DFT results

We ran a mean-field microkinetic model on r²SCAN+rVV10//rev-vdW-DF2 (worse than guessing on published processes) on Mo growth on Mo(110) by thermal ALD, half-cycle A: MoF6, half-cycle B: Al(CH3)3 (doses: 10 Pa for 2 s then 100 Pa for 10 s, with 5 s purges) (remark: this model missed its lab check; saturation is unsure, as dense layers rebuild the surface; no growth of Mo, with solid C favoured; that may be false, as this functional puts deposition too far uphill) and found that its net Mo gain per ALD cycle at a substrate temperature of 100 °C is 0.00 atoms/nm², its net Mo gain per ALD cycle at a substrate temperature of 200 °C is 0.00 atoms/nm², its net Mo gain per ALD cycle at a substrate temperature of 300 °C is 0.00 atoms/nm² and its net Mo gain per ALD cycle at a substrate temperature of 400 °C is 0.00 atoms/nm².